DFT results

Within r²SCAN, monoclinic TaNb$_{2}$SiGe$_{5}$ (space group C2) is found to have a volume of 15.8 Å³/atom.